DFT results

| Formula | Space group | Theory | E_vac − EF [eV] |
|---|---|---|---|
| (061)-oriented Ta7Mo5 surface | Cmmm, #65 | r²SCAN | 4.7 |
| (110)-oriented Sc4TaRu5 surface | P4/mmm, #123 | r²SCAN | 4.2 |